First-principles data

| Formula | Space group | System | Method | Result |
|---|---|---|---|---|
| AgAlO2 | P6_3/mmc | -0.75% (11-20) biaxial strain | GAM | strain energy 1.606 meV per atom; mean in-plane normal stress in the tension-positive convention -2.659 GPa |
| CrB-type YSi | Cmcm | -3% uniaxial strain parallel to [010] | CHGNet 0.3.0 (machine-learned potential) | strain energy 3.809 meV per atom; axial stress under uniaxial loading (tensile positive) -2.070 GPa |